First-principles data

PET-OMat-S+D3(BJ) (machine-learned potential) gives Ga8BiSe7 [P-3m1] (intermediate pair) (remark: doubtful: the cell, or its vacuum, may be too small for this result) a pair interaction energy (negative = attractive) of -0.253 eV. SevenNet-l3i5 (machine-learned potential) gives Mg7CuPb4 [Imm2] (intermediate pair) a pair interaction energy (negative = attractive) of 0.041 eV. r²SCANh gives Y3Sc2AlPN5 [P1] (far pair) (remark: doubtful: it includes the strain energy of another functional's geometry) a pair interaction energy (negative = attractive) of 0.364 eV. hybrid DFT (HSE06) gives Nb4AgAu11 [Amm2] (middle pair) (remark: doubtful: it includes the strain energy of another functional's geometry) a pair interaction energy (negative = attractive) of -0.003 eV. r²SCAN+SOC predicts that Ag9AuSn4 [P-1] (closely spaced impurity pair) (remark: doubtful: it includes the strain energy of another functional's geometry) has a pair interaction energy (negative = attractive) of 0.047 eV. OFR2 gives Mg3Ti5BiO15 [P1] (far configuration) (remark: doubtful: it includes the strain energy of another functional's geometry) a pair interaction energy (negative = attractive) of -0.599 eV. PBEsol0 gives Mg25Sn2Te27 [R3m] (far pair) (remark: doubtful: it includes the strain energy of another functional's geometry) a pair interaction energy (negative = attractive) of -0.051 eV. DFT-PBEsol gives Mg3Nb2O7F [Cm] (intermediate pair) (remark: doubtful: the cells may differ in a second way, such as a distortion that only some of them made, so their differences needn't come from the stated change) a pair interaction energy (negative = attractive) of -2.378 eV.